{"compound": "baddeleyite (zirconium dioxide)", "system": "point defect Pd_Zr, charge -3, spin 1/2, about C1 symmetry, nucleus: Pd with 4 O at 2.09 to 2.26 Å, part of the defect and with the most spin", "method": "hybrid DFT (HSE06)", "remark": "transition-metal guests' couplings missed their lab check; the orbital term is left out, and may be large", "¹⁰⁵Pd principal hyperfine constant A1 (smallest in magnitude) [MHz]": 93.4, "¹⁰⁵Pd principal hyperfine constant A2 (middle in magnitude) [MHz]": 101, "largest-magnitude eigenvalue of the ¹⁰⁵Pd hyperfine tensor A [MHz]": 229, "A_iso core-polarization term for ¹⁰⁵Pd [MHz]": 27.4}